First-principles data

At the TASK level, an O vacancy near the interface of Si4O5N2 on Si(001) (1.5 Å into the amorphous Si4O5N2 from interface 1, at a site bonded to 2 Si) (remark: one site in one model; shallow levels aren't counted) shows an equilibrium charge state for any Fermi level position in the Si gap of 0.00 e. According to TASK, an O dangling bond (backed by one Si) near the interface of SiO2 on Si(110) (d_int = 5.8 Å (in a-SiO₂, from interface #1)) (remark: one site in one model; shallow levels aren't counted) has an equilibrium charge state for any Fermi level position in the Si gap of -1 e. At the HISS level, N substituting for the Si atom at a dangling-bond site (three Si back bonds) near the HfO₂/Si(001) interface (distance from interface 2 0.7 Å, within Si, underside (001) face adjoining HfO₂) (remark: one site in one model; shallow levels aren't counted) shows an equilibrium charge state for any Fermi level position in the Si gap of 0.00 e. At the HISS level, an O vacancy near the interface of HfO2/SiO2 on Si(110) (2.9 Å into the amorphous HfO2 from interface 2, the first interface of SiO2 with HfO2, at a site bonded to 4 Hf) (remark: one site in one model; shallow levels aren't counted; the defect moves or rebonds away from this site; a lower structure may be missing) shows an equilibrium charge state for any Fermi level position in the Si gap of 2 e.